compound; space group; functional; result
DyFe2SiC; Cmcm; r2SCAN; ρλ along the worst axis 39.9 ×10⁻¹⁶ Ω m²
KNd3Te8; P2_1/c; r2SCAN+rVV10; VBM-referenced center of mass of the occupied Te 5p partial DOS -2.24 eV
Na2LiBr3; Immm; r2SCAN+rVV10; "n-type DOS effective mass 0.34 m_e; N_c at room temperature 4.9e+18 per cm³; CB1–CB2 separation 2.28 eV; effective hole mass 2.1 m_e; DOS effective mass m*_DOS (holes) 4.3 m_e; valence band effective density of states N_v at room temperature 2.3e+20 per cm³"
TiCu2P; I41/amd; r2SCAN; "Ti 3d orbital occupancy per atom 3.1; occupied Ti 3d band center relative to the Fermi level -2.48 eV; Cu 3d orbital occupancy per atom 9.7; occupied Cu 3d band center relative to the Fermi level -3.52 eV; P 3p orbital occupancy per atom 4.0; occupied P 3p band center relative to the Fermi level -4.93 eV"